First-principles data

Crystal	System	Theory	Remark	¹¹⁵In NMR quadrupolar coupling parameter C_Q [MHz]	Quadrupolar asymmetry parameter η_Q
amorphous InGaZnO4 of low density (5.53 g/cm³)	In atom (bonded to 5 O; 2.81 Å from the defect) at interstitial H (charge -1; as a hydroxyl; nearest metals Ga at 2.4 Å, In at 2.8 Å, In at 2.8 Å, Ga at 2.9 Å and Zn at 2.9 Å)	r2SCAN meta-GGA	such values missed their lab check, which had only other elements; a learned potential made the glass; it may ionize in a larger cell; metals trap two of the electrons, and in HSE06 such forms are almost never as stable as charge +1; includes a lasting rearrangement of the glass	-131	0.79
amorphous indium gallium zinc oxide with an atomic ratio of In:Ga:Zn = 5:1:6	In atom (bonded to 6 O at 2.08 to 2.61 Å), defect-free, quenched sample 1	r2SCAN meta-GGA	such values missed their lab check, which had only other elements; a learned potential made the glass	313	0.44